HSE run on SrSiO3 (Pm-3m), K substituting for Sr, 1 in 8 finished: computed maximum bandgap in the neighbourhood of the Fermi energy = 4.618 eV, computed ε(lowest unoccupied) − ε(highest occupied) = 0.000 eV